{"formula": "the gas-phase oxidative addition RhCl3 + NH3 → RhH(NH2)Cl3", "xc": "transition-state theory with Eckart tunneling on ωB97M-V//ωB97X-D3(BJ)", "remark": "this method missed its lab check on rates; a ground state's spin is unsure; needs a change of spin, so may be far slower; may be far slower at low pressure; the pair may be trapped as a complex", "log_10 P_rxn per collision (triplet PES, T = 100 °C, high-pressure limit)": -14.9, "log_10 P_rxn per collision (triplet PES, T = 200 °C, high-pressure limit)": -12.6, "log_10 P_rxn per collision (triplet PES, T = 300 °C, high-pressure limit)": -11.1, "log_10 P_rxn per collision (triplet PES, T = 400 °C, high-pressure limit)": -9.9}